Formula	Symmetry	System	observed	Theory	Remark	Electron effective mass m* [m0]
AlBN2	P3m1	-2.25% uniaxial strain along [1-100], other dimensions held	-	PBE+D4	doubtful	0.50
KO3Br	R3m	+3.6% biaxial strain in the (0001) plane, other dimensions held	-	GLLB-SC	-	0.81
O3-NaCoO2	-	-0.5% biaxial strain in the (0001) plane	-	r²SCAN	-	1.19
F6 K2 Mg1 Zn1	Fm-3m	-	-	DFT-LDA	-	0.51
Be1 S2 Zn1	P3m1	+2% uniaxial strain along [0001], other dimensions held	-	GGA-PBEsol	-	0.50
wurtzite BAs	P6_3mc	-	-	GGA-PBEsol	-	0.31
antifluorite Li2Se	-	+0.8% uniaxial strain along [001]	-	r²SCAN	doubtful	0.38
rutile SnO2	P4_2/mnm	-	electron mass 0.3 m_e (density-of-states)	GGA-PBEsol	-	0.17
Li1 N2 P1	I-42d	+2% uniaxial strain along [100]	-	GGA-PBEsol	-	0.46
Al1 Ga1 N2	R-3m	on the lattice of InAlN2	-	r²SCAN	-	0.29
C2 Hf1 Si1	R3m	on the lattice of TiSiC2	-	GGA-PBE	doubtful	0.46
C	Fd-3m	+1.6% uniaxial strain along [001], other dimensions held	unstrained C (diamond, Fd-3m): electron mass 0.386 m_e (single crystal, conductivity, time-resolved cyclotron resonance)	PBE+D2	-	0.40